Task: estimate the DFT (r2SCAN) result for Nb6Ru2Al (No. 12).
Answer: states at the Fermi level 0.55 per eV per atom

Q: What does r²SCAN+rVV10 give for Ba2PaBr8 (No. 12)?
A: The electron effective mass is 5.80 m_e.

Q: What does r²SCAN+rVV10 give for La6GeAs2Te3 (No. 12)?
A: The calculated band gap with spin-orbit coupling is 0.00 eV.

Q: What does DFT (r2SCAN) give for Ba3Ca (Immm)?
A: The elastic constant (C11) is 15.6 GPa, the elastic constant (C12) is 7.8 GPa, the elastic constant (C13) is 8.0 GPa, the elastic constant (C22) is 19.9 GPa, the elastic constant (C23) is -0.3 GPa and the elastic constant (C33) is 24.3 GPa.

Q: What does DFT (r2SCAN) give for IrCuGa2 (Cmme)?
A: The absorption of a small sphere in water (400 to 700 nm) is 8.7 μm²/μm³ and the absorption of a small sphere in water (700 to 1350 nm) is 2.0 μm²/μm³.

Q: What does r²SCAN+rVV10 give for La5Sb3 (No. 193)?
A: The states at Fermi level with spin-orbit coupling is 0.82 per eV per atom.

Task: estimate the r²SCAN+U+rVV10 result for HgTiCl3 (P-1).
Answer: electron mass (at 9° from a) 5.6 m_e, electron mass (at 11° from the normal to the ab plane) 23 m_e and electron mass (at 18° from the normal to the ac plane) 40 m_e

Q: What does DFT (r2SCAN) give for Y3PdIn2Al3 (No. 189)?
A: The mean interband ε2 from 800 to 2500 nm is 27.

Q: What does DFT (r2SCAN) give for Tb9Sb5O5 (No. 85) (remark: 4f levels left out)?
A: The calculated band gap is 0.00 eV.

Q: What does DFT (r2SCAN) give for Na5CuAs2 (No. 194)?
A: The calculated least direct gap is 0.75 eV.

Task: estimate the r²SCAN+rVV10 result for LiTa2Te4 (No. 12).
Answer: volume 24.6 Å³/atom

Q: What does DFT (r2SCAN) give for Ag2PdAlF6 (No. 2)?
A: The mean spins with what they induce (Pd) is 1 μB.

Q: What does r²SCAN+rVV10 give for RhRuTe6 (No. 2)?
A: The formation energy is -0.25 eV/atom.

Task: estimate the DFT (r2SCAN) result for Al5Si (No. 189).
Answer: absorption of a small sphere in water (400 to 700 nm) 1.7 μm²/μm³ and absorption of a small sphere in water (700 to 1350 nm) 0.55 μm²/μm³

Q: What does DFT (r2SCAN) give for Pr2CuO4 (Cmce)?
A: The elastic constant (C44) is 67.9 GPa, the elastic constant (C55) is 101 GPa and the elastic constant (C66) is 48.8 GPa.

Q: What does DFT (r2SCAN) give for ordered Ba0.8Sr0.2Zn (No. 123)?
A: The plasma frequency is 4.16 eV, the rms Fermi velocity is 5.60 ×10⁵ m/s, the resistivity times mean free path is 16.9 ×10⁻¹⁶ Ω m², the lowest plasma frequency is 3.66 eV, the highest plasma frequency is 4.39 eV and the resistivity times mean free path along best axis is 14.6 ×10⁻¹⁶ Ω m².